crystal, symmetry, case, theory, remark, result
4-atom nickel nucleus on the surface of monolayer MoTe2, -, "lowest-energy isomer identified, without surface reaction", PBEsol, the same calculation in r2SCAN+rVV10 missed its lab check; an atom lies within the surface; includes the cost of raising sunken adatoms to the surface; rests on an intact structure that is metastable against reacting with the surface; the flat form isn't level, per-atom dissociation energy of the supported cluster into isolated adatoms -0.18 eV
a-InGaZnO4 functionalized with OH at 6.9 groups/nm², -, "Sn atom (in C5H14NOSn; bonded to O, C and N, and to 2 O of the surface) of the adsorbed product of the step O-Sn(iPr)(NMe2)2* + H2O → O-Sn(iPr)(NMe2)(OH)* + HNMe2 (earlier: Sn(iPr)(NMe2)3 binds at O-H and loses NMe2 as HNMe2), coverage = 0.86/nm2", PBEsol ΔSCF on r2SCAN+rVV10 geometries, "its lab check passed, but had no case like this; one small patch, and a learned potential made the glass; the surface is metastable, as it has a lower form; its calibration, in a metal, may not carry over; the product may have lower forms", BE(Sn 3d5/2) relative to E_vac of the surface prior to adsorption (single-line experimental calibration) 490.90 eV
"Si(100)-(2×1), with one H on each dimer atom", -, "etch step F2(g) → F (on the site's neighbour Si) + F (on the site's neighbour Si), with the surface's Si-Si and As-Si parted (the first reaction of F2 near the Si-Si back bond of (*Si)2(*SiH)SiH; doped with As; As in place of a subsurface Si, two bonds from the site), 1.18 nm² cell", HSE06-D3(BJ)//r2SCAN+rVV10, "for very heavy doping, and the dopant's effect is uncertain by about 0.1 eV; its k-points omit Γ, so the gap may be too wide", "computed gap between the highest occupied and lowest unoccupied levels of the thin slab with adsorbed products, including surface states 1.06 eV"
non-crystalline In–Ga–Zn oxide with [In]:[Ga]:[Zn] = 1:3:6, -, "O atom (bonded to 4 Zn; 3.17 Å from the defect) at interstitial H (charge -1; as a hydroxyl; nearest metals Zn at 2.2 Å, Zn at 2.4 Å, Ga at 2.4 Å, Zn at 2.7 Å and Zn at 2.8 Å)", LAK on r2SCAN geometries, "such values missed their lab check; a learned potential made the glass; metals trap two of the electrons, and in HSE06 such forms are almost never as stable as charge +1; includes a lasting rearrangement of the glass", ¹⁷O C_Q -1.97 MHz
non-crystalline In–Ga–Zn oxide with [In]:[Ga]:[Zn] = 1:4:1, -, "In atom (bonded to 6 O; 2.80 Å from the defect) at interstitial H (charge -1; as a hydroxyl; nearest metals Ga at 2.3 Å, Zn at 2.6 Å, Ga at 2.6 Å, In at 2.8 Å and Zn at 2.9 Å)", r2SCAN, "such values missed their lab check, which had only other elements; a learned potential made the glass; metals trap two of the electrons, and in HSE06 such forms are almost never as stable as charge +1; includes a lasting rearrangement of the glass", ¹¹⁵In quadrupolar coupling constant C_Q -197 MHz; η (EFG) 0.80
polar orthorhombic HfO2, Pca21, "pair made of substitutional Sc on the Hf site and substitutional Ta on the Hf site, charge +1, spin 1/2, about C1 symmetry, nucleus: Hf with 7 O at 2.01 to 2.24 Å, 2.24 Å from the atom with the most spin", DD-PBE0 on HSE06 geometries, the electron may be partly the host's own; the isotropic part lacks core polarization, ¹⁷⁷Hf Fermi contact hyperfine interaction -15.0 MHz; dipolar ¹⁷⁷Hf hyperfine coupling constant T (A∥ = a_iso + 2T) -0.67 MHz
NH2 adsorbate on Ir(100), -, -, optB88-vdW//rev-vdW-DF2, the same calculation in rev-vdW-DF2 missed its lab check, ΔE_form (ref. NH3(g) and H2(g)) -1.08 eV
gaseous Rh(acac)Cl2, -, acac: acetylacetonate, PBE0-D3(BJ)//ωB97X-D3(BJ), -, singlet–triplet gap (ES − ET) 14.2 kJ/mol
reaction [Co(C2H7O7P2)(H2O)4]²⁺ ⇌ [Co(C2H6O7P2)(H2O)4]⁺ + H⁺ in aqueous solution, -, "ligand, in any protonation state: 1-hydroxyethane-1,1-diphosphonate", LC-ωPBE-D3(BJ)/SMD//B3LYP-D4 with no outer waters and a literature proton hydration energy, the same calculation in ωB97M-V/SMD missed its lab check; the method's mean absolute error on like measurements is 4.1 log units, acid dissociation constant (pKa) at 25 °C -7.0
4H-SiC, -, "pair made of substitutional O on the C site and substitutional S on the C site, lowest-energy configuration for each charge state", HSE06, its two charges lie on unlike sites or axes; a charge isn't stable at this strain; not checked against measurements, (+1/0) charge transition level above the VBM at -2% biaxial strain in the (001) plane 3.215 eV; (+1/0) charge transition level above the VBM at +2% biaxial strain in the (001) plane 2.317 eV
Ge(111) covered by 1 ML H (one per top Ge atom), -, "etch step (*Ge)GeHCl2 + H(g) → *Ge• + GeH2Cl2(g) (H• breaking the last Ge-Ge back bond), lateral cell area of 1.25 nm²", RPBE//r2SCAN+rVV10, not checked against measurements, "lowest reaction energy found among the sites, separated reactants to separated products -1.44 eV"
one Sc_Si substitutional defect at 0.3 Å depth under the C49-TiSi2(021) surface with Si termination, -, a < c < b setting, rev-vdW-DF2, the real surface would probably be partly covered by its own adatoms, signed vertical distance of Sc above the clean slab's top atoms 0.15 Å; off-centre displacement of the scandium atom 0.49 Å; shortest Sc–Si distance 2.78 Å; shortest Sc–Ti distance 2.94 Å; Bader charge on Sc 1.18 e; maximum host-atom displacement 0.20 Å
ScAl3, Pm-3m, "freestanding 0.71-nm-thick (111)-oriented thin film, 3 atomic planes, ordered array of 3.5 O adatoms per nm² on the upper surface, at 300 K, current flow in the [1-21] direction", r2SCAN, not checked against measurements; for the clean film: very sensitive to the Fermi level, "G_bal/G_bal,clean along the same crystal direction 1.37"
"dried amorphous SiO2, with strained, exposed Si and 1.4 free OH per nm²", -, "surface Si atom (bonded to 4 O, and to O of the adsorbate; 1.5 Å below the adsorbate-free surface's top heavy atom) beside intact adsorbed SiPh(OMe)3, coverage 0.69 per nm²", r2SCAN+rVV10, "one small patch, and a learned potential made the glass; the surface is metastable, as it has a lower form; at best metastable, as a reacted form is lower", Si-O bond length (min) 1.69 Å; maximum Si–O bond length 1.74 Å; r(Si_surf–O_ads) 1.83 Å
rhombohedral TiBaO3, -, substitutional Sn on the Ba site, HSE06, the host's gap is unsure, (2+/0) level relative to the valence band maximum 1.84 eV; (2+/0) level's depth below the conduction band minimum 2.32 eV
fluorite CoSi2 Σ9 (221)[1-10] symmetric tilt grain boundary with P replacing Si, -, 0.79 at/nm² of solute, LAK + Landauer transport, the same calculation in r2SCAN missed its lab check on pure metals' clean boundaries; may not be converged, excess specific resistance relative to the clean boundary -0.11 fΩ m²; resistance-area product 1.95 fΩ m²; mean electron reflection probability 61.1 %; Landauer conductance per unit cross-sectional area 0.3139 ×10¹⁵ S/m²